DFT results

With r2SCAN molecular dynamics, we obtain for one impact of a neutral 35 eV Ar atom on amorphous SiO₂ with Si-CH₃ at a density of 4.1 nm⁻² (θ_i = 0°, aim point 0.1 Å off the centre of the largest gap between the top atoms, impact parameters 1.83 Å to O (1.7 Å below the top) and 1.53 Å to O (2.5 Å below the top), T = 0 K, depth zero at the host's topmost atom and positive inward) (remark: the total energy wasn't well conserved; one trajectory, not a mean; a learned potential made the glass) an E_kin,proj(t = 31.8 fs) of 23.25 eV, an E_kin,proj(t = 37.8 fs) of 11.67 eV, an E_kin,proj(t = 135.5 fs) of 3.49 eV, an E_kin,proj(t = 299 fs) of 1.73 eV, an E_kin,proj(t = 456.5 fs) of 1.28 eV and an E_kin,proj(t = 665 fs) of 1.05 eV. Calculations on one impact of a neutral 25 eV Ar atom on Si(111) bearing one H on each top Si atom, 5.2 per nm² of these then exchanged for F (perpendicular incidence, target point 0.1 Å from the highest Si, line 0.10 Å from H lying 1.5 Å above the top and 0.10 Å from Si lying at the top, substrate at 0 K, depth zero at the host's highest atom and negative above it) with r2SCAN molecular dynamics (remark: one trajectory, not a mean) yield an E_kin,proj(t = 1.2 fs) of 25.00 eV, an E_kin,proj(t = 7.1 fs) of 24.89 eV, an E_kin,proj(t = 13 fs) of 23.95 eV, an E_kin,proj(t = 19 fs) of 19.60 eV, an E_kin,proj(t = 22.2 fs) of 15.16 eV and an E_kin,proj(t = 26.6 fs) of 11.36 eV. Calculations on one impact of a neutral 25 eV Ar atom on hydroxylated monoclinic HfO2(-111), with 2.3 terminal OH, 2.3 bridging OH and 2.3 H2O per nm² (incident along the normal, aimed at a point 0.1 Å from the highest Hf atom, on a line that passes 1.78 Å from O 1.0 Å below the top and 0.10 Å from Hf 2.1 Å below the top, slab at 0 K, at the moment of the greatest force on the projectile) with r2SCAN molecular dynamics (remark: the total energy wasn't well conserved; one trajectory, not a mean) yield a projectile kinetic energy of 1.35 eV. With r2SCAN molecular dynamics, we obtain for one impact of a neutral 25 eV Xe atom on Si0.5Ge0.5(100)-(2×1), with one Cl on each dimer atom (incident along the normal, on a line that passes 0.53 Å from Cl 2.0 Å above the top and 1.22 Å from Ge at the top, slab at 0 K, depths below the host's highest atom, negative above it) (remark: one trajectory, not a mean) an E_kin,proj(t = 1.3 fs) of 25.02 eV, an E_kin,proj(t = 11.6 fs) of 24.99 eV, an E_kin,proj(t = 22.3 fs) of 24.45 eV, an E_kin,proj(t = 33.4 fs) of 21.23 eV, an E_kin,proj(t = 46.2 fs) of 11.72 eV and an E_kin,proj(t = 67.8 fs) of 3.94 eV.